DFT results

Compound  Space group  Functional  Remark  Ni3O4–Pd3O4 mixing energy (Cmmm endmembers as reference) [meV per atom]
Ni2PdO4  Cmmm  r²SCAN  not the ground state; doubtful: the cell and its end members may not have kept one structure  -174.3